Simulation summary

Q: What does r2SCAN meta-GGA give for PrCoSi (P4/nmm) (face: (0 0 1))?
A: The {001} Wulff area fraction is 57 %.

Q: What does r2SCAN meta-GGA give for NaLiSrRuSi (P4/nmm) (face: (0 0 1))?
A: The {001} Wulff area fraction is 54 %.

Q: What does r2SCAN meta-GGA give for BaRh<sub>2</sub>Ge<sub>2</sub> (I4/mmm)?
A: The {001} Wulff area fraction is 19 %.

Task: estimate the r2SCAN meta-GGA result for YPd<sub>5</sub>Hg<sub>2</sub> (I4/mmm) (face: (0 0 1)).
Answer: {001} Wulff area fraction 12 %

Q: What does r²SCAN+rVV10 give for Li<sub>2</sub>WSiN<sub>4</sub> (I-42m) (face: (0 0 1))?
A: The {001} Wulff area fraction is 25 %.

Q: What does r²SCAN+U+rVV10 give for Ca<sub>4</sub>Ni<sub>3</sub>O<sub>8</sub>(O<sub>2</sub>)<sub>2</sub> (P-1) (face: (0 0 1))?
A: The {001} Wulff area fraction is 11 %.

Task: estimate the r²SCAN+rVV10 result for La<sub>2</sub>SbTe (P4/mmm) (face: (0 0 1)).
Answer: {001} Wulff area fraction 33 %

Task: estimate the r2SCAN meta-GGA result for Ag2Mg2O3 (R-3m) (face: (0 0 1)).
Answer: {001} Wulff area fraction 2 %

Q: What does r2SCAN meta-GGA give for CaBe2Ge2-type HoIr<sub>2</sub>Si<sub>2</sub>?
A: The {001} Wulff area fraction is 6 %.

Task: estimate the r²SCAN+rVV10 result for CaCuGa<sub>6</sub> (P4/mmm).
Answer: {001} Wulff area fraction 5 %

Task: estimate the r2SCAN meta-GGA result for Lu<sub>4</sub>Te<sub>5</sub> (I4/m) (face: (0 0 1)).
Answer: {001} Wulff area fraction 38 %

Q: What does r2SCAN meta-GGA give for KRu<sub>2</sub>S<sub>2</sub> (I4/mmm) (face: (0 0 1))?
A: The {001} Wulff area fraction is 39 %.